Li2MgSnS4 in P2/m
functional: GGA-PBEsol
formation energy: -1.1 eV atom⁻¹

Ba2LuSbO6 in Fm-3m
functional: MACE-MPA-0 (machine-learned potential)
formation energy: -2.9 eV atom⁻¹

tantalum vanadium germanide (TaVGe) in No. 189
functional: GGA-PBEsol
formation energy: -0.4 eV atom⁻¹

Nb-Ru-Pt compound NbRu₂Pt in No. 123
functional: HSE06 hybrid DFT
formation energy: -0.5 eV atom⁻¹

HfTiMoNi in P4mm
functional: HSE06 hybrid DFT
formation energy: -0.2 eV atom⁻¹

BSe in P63/mmc
functional: vdW-DF3-opt2
remark: doubtful: it includes the strain energy of another functional's geometry
formation energy: 1.0 eV atom⁻¹

Ba-Pd-Ga compound BaPd₂Ga in No. 166
functional: SevenNet-l3i5 (machine-learned potential)
formation energy: -0.7 eV atom⁻¹

cadmium zirconium oxide (Cd₂ZrO₄) in No. 74
functional: r2SCAN+D3(BJ)
formation energy: -2.3 eV atom⁻¹